DFT results

ScCuSi (P-62m); DFT (r2SCAN); mean interband ε2 from 800 to 2500 nm: 25
Ti₄AlCN₂ (P6₃/mmc, #194); DFT (r2SCAN); mean interband ε2 from 800 to 2500 nm: 38